Formula, Space group, Functional, Result
CuMnSb₂, P3̄m1, r2SCAN, maximum spin moment within an atomic sphere 3.67 Bohr magnetons
C₆H₄CoN₄O₂, P2₁2₁2₁, r2SCAN+rVV10, "maximum spin moment within an atomic sphere 2.44 Bohr magnetons; average spin splitting in the highest 1 eV of occupied states 0.002 eV; avg. spin splitting (CBM to CBM + 1 eV) 0.005 eV; altermagnetic stabilisation energy, min E_other − min E_AM 0.3 meV per magnetic atom"